Simulation summary

DFT (PBEsol) gives Cu5AgO2 [#8] a Voigt–Reuss–Hill shear modulus of 24.62 GPa, a modulus of elasticity (Hill average) of 69.28 GPa, a maximum phonon frequency at Γ (simulation cell) of 561.2 cm^-1, a Poisson's ratio (Hill) of 0.407, a longitudinal wave velocity of the polycrystalline aggregate of 4.381 km/s and a transverse sound velocity v_t of the polycrystalline aggregate of 1.735 km/s.
DFT (PBEsol) gives KZrSbO5 [#15] a Voigt–Reuss–Hill shear modulus of 30.54 GPa, a modulus of elasticity (Hill average) of 79.96 GPa, a Poisson's ratio (Hill) of 0.309, a longitudinal wave velocity of the polycrystalline aggregate of 5.024 km/s and a transverse sound velocity v_t of the polycrystalline aggregate of 2.642 km/s.
SevenNet-l3i5 (machine-learned potential) gives Ti4Nb3MoN4 [I4mm] (remark: doubtful: it relaxed to a cell whose proportions differ from the given one's by over 8%) a Voigt–Reuss–Hill shear modulus of 88.69 GPa, a modulus of elasticity (Hill average) of 230.3 GPa, a maximum phonon frequency at Γ (simulation cell) of 672.6 cm^-1, an excess enthalpy over a mechanical mixture of P4/nmm TiMoN and P4/nmm TiNbN of 57.83 meV atom⁻¹, a Poisson's ratio (Hill) of 0.298 and a longitudinal wave velocity of the polycrystalline aggregate of 6.748 km/s.
SOGGA gives TiTaMoAl [#216] a Voigt–Reuss–Hill shear modulus of 57.18 GPa, a modulus of elasticity (Hill average) of 155.6 GPa, an elastic modulus C11 of 227.9 GPa, an elastic modulus C12 of 165.3 GPa, an elastic modulus C44 of 85.52 GPa and a Poisson's ratio (Hill) of 0.361.
PET-OMat-S (machine-learned potential) predicts that Ba2Au2Ag2Sn3Ge [#5] has a Voigt–Reuss–Hill shear modulus of 19.29 GPa, a modulus of elasticity (Hill average) of 51.49 GPa, a maximum phonon frequency at Γ (simulation cell) of 180.1 cm^-1, a Poisson's ratio (Hill) of 0.335, a longitudinal wave velocity of the polycrystalline aggregate of 3.076 km/s and a transverse sound velocity v_t of the polycrystalline aggregate of 1.533 km/s.
PET-OMAD-S (machine-learned potential) gives KNa2Cu3P2 [#166] a Voigt–Reuss–Hill shear modulus of 23.87 GPa, a modulus of elasticity (Hill average) of 58.81 GPa, an elastic modulus C11 of 67.81 GPa, an elastic modulus C12 of 18.27 GPa, an elastic modulus C13 of 23.74 GPa and an elastic modulus C33 of 62.17 GPa.
PET-OMAD-S (machine-learned potential) gives Nb2CrCu [#225] a Voigt–Reuss–Hill shear modulus of 23.86 GPa, a modulus of elasticity (Hill average) of 68.52 GPa, an elastic modulus C11 of 198.7 GPa, an elastic modulus C12 of 168.0 GPa, an elastic modulus C44 of 32.05 GPa and a Poisson's ratio (Hill) of 0.436.
SevenNet-l3i5 (machine-learned potential) gives Y10BC [C2/m] a Voigt–Reuss–Hill shear modulus of 16.05 GPa, a modulus of elasticity (Hill average) of 42.99 GPa, a maximum phonon frequency at Γ (simulation cell) of 428.6 cm^-1, a Poisson's ratio (Hill) of 0.339, a longitudinal wave velocity of the polycrystalline aggregate of 3.822 km/s and a transverse sound velocity v_t of the polycrystalline aggregate of 1.885 km/s.
PET-OMAD-S (machine-learned potential) gives LuTa2Ru3 [#123] a Voigt–Reuss–Hill shear modulus of 77.62 GPa, a modulus of elasticity (Hill average) of 203.5 GPa, an elastic modulus C11 of 335.1 GPa, an elastic modulus C12 of 127.6 GPa, an elastic modulus C13 of 118.6 GPa and an elastic modulus C33 of 237.3 GPa.
DFT (PBEsol) gives Cs2RbBi3Te2SSe3 [#1] a Voigt–Reuss–Hill shear modulus of 16.56 GPa, a modulus of elasticity (Hill average) of 42.21 GPa, a maximum phonon frequency at Γ (simulation cell) of 192.9 cm^-1, an excess enthalpy over a mechanical mixture of Cm Cs3Bi3Te2SSe3 and Cm Rb3Bi3Te2SSe3 of 1.679 meV atom⁻¹, a Poisson's ratio (Hill) of 0.274 and a longitudinal wave velocity of the polycrystalline aggregate of 2.956 km/s.
PET-MAD-S 1.6 (machine-learned potential) gives CdLaYAl [#216] a Voigt–Reuss–Hill shear modulus of 26.80 GPa, a modulus of elasticity (Hill average) of 69.38 GPa, an elastic modulus C11 of 79.34 GPa, an elastic modulus C12 of 44.67 GPa, an elastic modulus C44 of 35.89 GPa and a Poisson's ratio (Hill) of 0.294.
PET-MAD-S 1.6+D3(BJ) (machine-learned potential) gives KGaSn [P63/mmc] a Voigt–Reuss–Hill shear modulus of 19.53 GPa, a modulus of elasticity (Hill average) of 47.04 GPa, an elastic modulus C11 of 86.06 GPa, an elastic modulus C12 of 26.75 GPa, an elastic modulus C13 of 8.04 GPa and an elastic modulus C33 of 26.45 GPa.